First-principles data

Pr$_{2}$C$_{2}$Te (C2/c, No. 15)
functional: r2SCAN
remark: 4f levels left out
calculated band gap: 0.00 eV

Au$_{3}$Ag$_{2}$ (P4/m, No. 83)
functional: r2SCAN
energy of formation: -0.07 eV/atom

Ta$_{3}$MnLu$_{12}$O$_{28}$ (C2, No. 5)
functional: r2SCAN
density: 9.49 g/cm³
energy above competing phases: 26 meV/atom
cohesive energy: 7.14 eV/atom

Ga$_{3}$SiCN$_{3}$ (Pm, No. 6)
functional: HSE06
calculated least direct gap: 3.85 eV

Al$_{4}$CdAs$_{4}$S (R3m, No. 160)
functional: G0W0 from r2SCAN
calculated band gap by G0W0: 2.68 eV

YSeS (Immm, No. 71)
functional: HSE06
calculated band gap: 1.25 eV

ScCuBaS$_{3}$ (Cmcm, No. 63)
functional: derived from HSE06, and from the study of doping limits (r2SCAN, against HSE06's band edges)
span between the two doping limits: 2.12 eV

Zn3Mn9O16 (P-4m2)
functional: r2SCAN+U
energy of a vacancy of O in a face: 3.15 eV

Zr$_{2}$Hf$_{2}$O (P4/mmm, No. 123), temperature: 1200
functional: PET-MAD, by classical dynamics at 300 K
linear thermal expansion at 300 K in dynamics under a universal potential: 7.5 10⁻⁶/K

Na3OsO4(OH)2 (P21/m)
functional: HSE06
calculated least direct gap: 2.23 eV

TiBi$_{2}$O$_{5}$ (Cmc2$_{1}$, No. 36)
functional: HSE06
calculated least direct gap: 3.90 eV
calculated band gap with spin-orbit coupling: 3.60 eV
density: 7.07 g/cm³
energy above competing phases: -8 meV/atom

CuAu-ordered Ga$_{2}$AsP
functional: r2SCAN+rVV10
volume: 21.2 Å³/atom

L12 CrPd3 (Pm-3m), (100) surface
functional: r2SCAN
surface energy: 1.79 J/m2

In7AlAs8 (F-43m)
functional: r2SCAN+rVV10
density: 5.42 g/cm³
energy above competing phases: 8 meV/atom
cohesive energy: 3.31 eV/atom

GaTaO3 (R-3)
functional: r2SCAN+rVV10
calculated band gap: 1.58 eV

AuCu$_{7}$P$_{8}$N$_{16}$ (I$\bar{4}$, No. 82)
functional: B3LYP
volume: 10.1 Å³/atom